First-principles data

Within rev-vdW-DF2, Mo(N(CH3)2)4 adsorbed on Si-terminated tetragonal MoSi2(112) precovered with 1.2 N(CH3)2 per nm² (supercell area of 1.65 nm²) is found to have a d_min(Mo–Si), adsorbate Mo to surface Si of 2.60 Å, a d_min(N–Si), adsorbate N to surface Si of 1.82 Å, a max. Mo-N bond length (adsorbate) of 2.49 Å and a max. C-N bond length (adsorbate) of 1.49 Å.